Computed values

| Compound | Symmetry | Method | Formation energy [eV per atom] |
|---|---|---|---|
| ZrGeO₄ | I4₁/amd | MACE-MPA-0 (machine-learned potential) | -2.67 |
| SrCdYTaO₆ | F-43m | SCAN+rVV10 | -2.74 |
| MoSnTe₄ | Cmc2₁ | rev-vdW-DF2 | -0.03 |
| Pt₈SbP₂ | C2/m | PET-OMat-S (machine-learned potential) | -0.27 |
| NbAl₄ | I4/m | PET-MAD-S 1.6 (machine-learned potential) | -0.29 |
| Hf₂Ti₂IrCu | P4/mmm | HSE06 | -0.45 |
| Sc₅AsTe₄ | Immm | PBEsol | -1.23 |
| CuHfF₆ | R-3 | PBEsol | -2.95 |